{"formula": "CuAl", "sg": "P4/mmm, no. 123", "xc": "DFT (r2SCAN)", "density of states within about 0.2 eV of the Fermi level [states/eV per atom]": 0.324}
{"formula": "GeSiCSn", "sg": "R3m, no. 160", "case": "(11-20) slab, 5.6 Å thick layer", "xc": "DFT-PBEsol", "density of states within about 0.2 eV of the Fermi level [states/eV per atom]": 0.425}
{"formula": "CoRhAl", "sg": "P3m1, no. 156", "case": "(11-20) slab, 6.7 Å thick layer", "xc": "DFT-PBEsol", "density of states within about 0.2 eV of the Fermi level [states/eV per atom]": 1.088, "spin polarisation near the Fermi level [%]": -46.04, "largest spin moment on one atom [μB]": 1.518}
{"formula": "RuIr2", "sg": "P-3m1, no. 164", "case": "(0001) slab, 13.4 Å thick layer", "xc": "DFT-PBE", "density of states within about 0.2 eV of the Fermi level [states/eV per atom]": 1.093}
{"formula": "PdCo2", "sg": "P63/mmc, no. 194", "case": "(10-10) slab, 10.9 Å thick layer", "xc": "DFT-PBE", "density of states within about 0.2 eV of the Fermi level [states/eV per atom]": 1.316, "spin polarisation near the Fermi level [%]": -78.31, "largest spin moment on one atom [μB]": 2.020}
{"formula": "B20 NiSi", "case": "(0 0 1) slab, 11.2 Å thick layer", "xc": "WC", "density of states within about 0.2 eV of the Fermi level [states/eV per atom]": 0.347}
{"formula": "LaRu2Si2", "sg": "I4/mmm, no. 139", "case": "(1 0 0) slab, 8.4 Å thick layer", "xc": "BLYP", "density of states within about 0.2 eV of the Fermi level [states/eV per atom]": 0.721}
{"formula": "Nb", "case": "(1 1 0) slab, 9.4 Å thick layer", "xc": "WC", "density of states within about 0.2 eV of the Fermi level [states/eV per atom]": 1.344}